{"formula": "glassy InGaZnO4", "case": "O atom (bonded to 2 In and 1 Ga; 3.31 Å from the defect) at an O vacancy (charge 0; the missing O was bonded to 1 In and 2 Ga; nearest metals Ga at 1.9 Å, In at 2.2 Å, Ga at 3.0 Å, In at 3.0 Å and Zn at 3.5 Å)", "xc": "r²SCAN", "remark": "not checked against measurements; a learned potential made the glass; includes a lasting rearrangement of the glass; with the core hole its sign may differ", "initial-state ΔBE(O 1s) vs. the O mean in the defect-free film [eV]": 0.08, "O 1s binding energy shift in the initial-state approximation, relative to the same atom without the defect [eV]": 0.09}